Computed values

## ordered In₀.₈Al₀.₂P₀.₈As₀.₂ [R3m]
PET-OMAD-S+D3(BJ) (machine-learned potential) results
isotropic shear modulus μ (Hill approximation): 30.42 GPa
Hill Young's modulus EH: 79.82 GPa
elastic constant C11: 117.7 GPa
elastic constant C12: 50.05 GPa
elastic constant C13: 43.19 GPa
elastic constant C33: 128.4 GPa

## SrCuSi2 [Cmcm]
SevenNet-0 (machine-learned potential) results
isotropic shear modulus μ (Hill approximation): 20.64 GPa
Hill Young's modulus EH: 56.09 GPa
Hill-averaged Poisson ratio: 0.358
polycrystalline longitudinal elastic wave velocity vl: 4.594 km s⁻¹
polycrystalline transverse sound velocity: 2.158 km s⁻¹
elastic Debye temperature θD: 269.1 K